Computed values

With r²SCAN, we obtain for a Ga atom (bonded to 4 O at 1.83 to 1.93 Å) in amorphous multicomponent oxide with In, Ga and Zn cations in a mole ratio of 1:3:2 (defect-free, quenched sample 2) (remark: such values missed their lab check; a learned potential made the glass) a quadrupole coupling C_Q of ⁷¹Ga of 17.2 MHz and a field-gradient asymmetry η of 0.34. With PBEsol + dilute-defect thermodynamics, we obtain for W5Si3 [I4/mcm] (0.2 at.% excess W) (remark: the same calculation in r2SCAN missed its lab check on diffusion in compounds) an effective activation energy at 300 °C of diffusion by the W vacancy, formation plus migration (in the basal plane) of 5.33 eV and an effective activation energy at 300 °C of diffusion by the Si interstitial, formation plus migration (in the basal plane) of 6.94 eV.